Calculated properties

Calculations on a two-dimensional structure of Ge2SSe with DFT-PBEsol yield a lattice constant a of 3.842 Å, a lattice constant b of 4.072 Å and a height between the outermost atoms of 2.488 Å.

With DFT-r2SCAN, we obtain for a neutral arsenic-on-indium antisite in AlGaInAs3 in P3m1 (relative to the pure elements, supercell of 24 atoms) (remark: doubtful: it includes the strain energy of another functional's geometry) a defect formation energy of 1.91 eV.

Calculations on the (001) face of NaCl-type holmium bismuthide (d_slab = 6.3 Å) with PBE+U (remark: doubtful: the cell isn't fully relaxed) yield a work function of 4.25 eV.

Calculations on a substitutional titanium impurity at the vanadium site in InVB2O6 in R-3 (substitution level 1/4) with DFT-PBE (remark: doubtful) yield a net spin moment of the cell of 7 μB.

Calculations on the (010) face of hafnium orthosilicate in Cmmm (d_slab = 13.0 Å) with DFT (LDA) yield a calculated smallest direct gap of 1.293 eV.

With DFT-PBEsol, we obtain for a neutral Ga-on-In antisite (site 2 of 2) in Sc2In2GaN5 in R3m (30-atom cell, from the pure elements) a defect formation energy of -0.49 eV.

With DFT-PBE, we obtain for PdPtFe2B2 in Fmm2 a density of states within about 0.4 eV of the Fermi level of 0.651 states/eV per atom, a spin polarisation near the Fermi level of -39.84 % and a largest spin moment on one atom of 2.388 μB.

Calculations on the (001) surface of tetragonal LaC2 in I4/mmm (13.1 Å film) with DFT-PBEsol yield a work function of 4.13 eV.

With DFT-r2SCAN, we obtain for Ni2YSi2 in I4/mmm a density of states within about 0.4 eV of the Fermi level of 0.568 states/eV per atom.

Calculations on the neutral oxygen self-interstitial in scheelite-type hafnium germanate (relative to the pure elements, supercell of 24 atoms) with MACE-MPA-0 (machine-learned potential) yield a defect formation energy of 2.57 eV.

Calculations on a neutral N vacancy (next to 2 B) in AlB2N3 in Cm (30-atom cell) with DFT (LDA) yield a net spin moment of the cell of 1 μB and a largest spin moment on one atom of 0.069 μB.

With WC, we obtain for VWS2Te2 in P3m1 a density of states within about 0.4 eV of the Fermi level of 0.345 states/eV per atom, a spin polarisation near the Fermi level of -30.93 % and a largest spin moment on one atom of 0.717 μB.

With r2SCAN+D4, we obtain for the (11-20) surface of SrZn2N2 in P-3m1 (7.1 Å film) an electron affinity of 2.81 eV.

With PBE+D3(BJ), we obtain for a two-dimensional structure of In2TeSe in R3m (2-layer-thick film) a mean distance to the nearest neighbour of 2.755 Å, a height between the outermost atoms of 13.84 Å and a mean spacing of the layers of 8.231 Å.

Calculations on Mo2NbTaTi2Si12 in C2 with PET-OMAD-S (machine-learned potential) yield a volume of 13.8 Å³ per atom.

With DFT-PBEsol, we obtain for the (010) surface of Ga3AlAs3Sb in Cm (8.2 Å film) an ionization potential of 4.96 eV.

Calculations on SnBiSbTe4 in R3m with PET-OMAD-S (machine-learned potential) (remark: doubtful: it includes the strain energy of another functional's geometry) yield an energy of formation of -0.21 eV per atom.

Calculations on a neutral zinc-on-magnesium antisite in ZnMgO2 in P3m1 ((0001) biaxial strain ε = -1.5%, 36-atom cell, relative to the pure elements) with PBE+D3(BJ) (remark: doubtful: it includes the strain energy of another functional's geometry) yield a defect formation energy of 2.52 eV.

With BLYP, we obtain for a thin film exposing the (10-10) face of molybdenum phosphide (around 14 Å in thickness) a work function of 4.32 eV.

Calculations on a neutral Te vacancy (site 3 of 5) in BiSb3SeTe5 in Cm (30-atom cell, from the pure elements) with PBE+D3(BJ) yield a defect formation energy of 1.40 eV.

With DFT-PBEsol, we obtain for Y2TaNbO8 in P2 an energy of formation of -3.34 eV per atom.

With PET-OMat-S (machine-learned potential), we obtain for the (11-20) surface of CoFe in R-3m (7.5 Å film) a surface energy of 2.44 J/m².

Calculations on the (010) face of Ru2WZr3Si3 in Amm2 (d_slab = 11.8 Å) with DFT-r2SCAN yield a density of states within about 0.2 eV of the Fermi level of 0.566 states/eV per atom.

With DFT-r2SCAN, we obtain for In2Ga2SbAsBi2 in R3m an energy of formation of -0.10 eV per atom.

Calculations on palladium diarsenide in Pa-3 with DFT-r2SCAN yield an energy of formation of -0.36 eV per atom.

Calculations on SnSiO4 in C2 with DFT-PBE yield a lattice constant a of 9.163 Å, a lattice constant b of 5.266 Å, a lattice constant c of 9.167 Å, a density of 3.167 g/cm³, a mean distance to the nearest neighbour of 1.771 Å and a β of the conventional cell of 91.70 °.

Calculations on As substituting for Ge in Ti3Co3Ge2Si in P-62m (25% As) with DFT-PBEsol yield a density of states within about 0.4 eV of the Fermi level of 0.788 states/eV per atom and a spin polarisation near the Fermi level of -0.40 %.

Calculations on the (010) face of W3Nb2 in Fmmm (d_slab = 6.8 Å) with MACE-MPA-0 (machine-learned potential) yield a surface energy of 2.80 J/m².

Calculations on AuAg2InO2 in P21/m with SevenNet-0 (machine-learned potential) (remark: doubtful: the cell and its end members may not have kept one structure) yield an energy of mixing from InAu3O2 and InAg3O2 in the Pmma structure of -4.592 meV/atom.

With DFT-PBEsol, we obtain for a neutral fluorine interstitial defect in wurtzite magnesia (Mg-rich case, periodic cell with 36 atoms) a defect formation energy of 0.08 eV.

Calculations on the (110) face of niobium monoxide in Pm-3m (d_slab = 4.0 Å) with DFT-PBEsol yield a mean distance to the nearest neighbour of 1.990 Å, a distance between the film's outermost nuclei of 2.673 Å and a shortest distance between two atoms of 1.984 Å.

With DFT-PBE, we obtain for Hf2ZrCN2 in P-3m1 an energy of formation of -1.53 eV per atom.